Simulation summary

We ran PBEsol on Bi2RuFeO6 in R3 and found that its length of lattice vector a is 5.619 angstrom, its cell length c is 13.29 angstrom, its crystallographic density Dx is 9.194 g cm⁻³ and its mean nearest-neighbour (NN) spacing is 2.069 angstrom.

We ran PBE on rhombohedral ReAg₂Cl₆ in R3̄, #148 (ε_biax = -2.4% in the (0001) plane) and found that its maximum atom-resolved spin moment is 1.717 Bohr magnetons.

When α-molybdenum ditelluride (ε_biax = -1% in the (0001) plane) is calculated with LDA, the lowest ω_opt(Γ) (< 0 if imaginary) is 26.34 1/cm.

When trigonal ordered Si₀.₅Ge₀.₂₅Sn₀.₂₅ in P3m1, #156 (+0.75% [112̄0] uniaxial strain) is calculated with PBE, the calculated bandgap is 0.00 eV.